rVV10 gives a neutral selenium vacancy defect (Vac(Se)) (site 2 of 4) in titanium platinum selenide TiPt3Se8 (space group P-3m1) (periodic cell with 36 atoms) (remark: doubtful: the average over energy may be far from the value at the Fermi level itself, and can even change the other way) a mean density of states in a window of roughly ±0.4 eV centred on E_F of 0.388 states/eV per atom.
PBEsol+DMFT predicts that F substituting for O (next to 2 Hf and 1 Mn) in HfMnO4 (space group P2/c) (1 in 16) (remark: not the ground state) has a largest long-lived d-shell local moment in the paramagnetic state of 3.889 μ_B and a largest instantaneous d-electron local moment of 3.975 μ_B.